First-principles data

At the DFT-PBEsol level, the (110) facet of CaRhZn (space group Pnma) (11.1 Å film) shows a surface energy σ of 1.31 J m⁻².

At the EAM (force field) level, Ag5CuAu (space group P2/m) shows a K0 of 113 GPa.

At the r2SCAN+D3(BJ)-ATM+SOC level, the (010) surface of Hf2TiMoN2 (space group Amm2) (7.5 Å film) shows a density of states N(E) averaged over approximately EF ± 0.2 eV of 0.656 states/eV per atom.

According to r2SCAN+D3(BJ)-ATM, a freestanding sheet of Y2GeCl2 has an E_vac − E_CBM of 4.04 eV.